DFT results

Sc in Fm-3m, Ta substituting for Sc, 1 in 27 | r2SCAN meta-GGA | substitutional energy: 0.4 eV
GeSiN₂O (001) in P2₁, No. 4, 14.4 Å slab | MACE-MPA-0+D3(BJ) (machine-learned potential) | specific surface energy: 1.6 J m-2
AlGaAsP in I2₁2₁2₁, No. 24 | GFN1-xTB (tight binding) | Γ-point frequency of the computational cell's topmost phonon branch: 393.8 cm^-1 | ΔE_mix vs. P-4m2 GaAlP₂ and P-4m2 GaAlAs₂: -26.95 meV atom⁻¹
Li2MgMn3O8 in R-3m, neutral Mg-on-Mn antisite, 56-atom cell, from the pure elements | optB88-vdW (remark: doubtful: it includes the strain energy of another functional's geometry) | defect formation enthalpy ΔHf: 0.7 eV
Se in P3₁21, No. 152, neutral interstitial O atom (Oᵢ), 27-atom cell, μi = μi(pure element) | GGA-PBEsol | defect formation enthalpy ΔHf: -0.1 eV
Ga₃SbAs₂ (11-20) in P3m1, No. 156, 4.2 Å slab | PBE+D3(BJ) | calculated Eg: 1.3 eV
AlBNSb in P-6m2, No. 187 | PBE+D3(BJ) (remark: doubtful) | density of states within about 0.4 eV of the Fermi energy: 0.094 states/eV per atom
HfTi2N3 in P-3m1, neutral Hf vacancy, 24-atom cell | GGA-PBE | density of states within about 0.4 eV of the Fermi energy: 0.344 states/eV per atom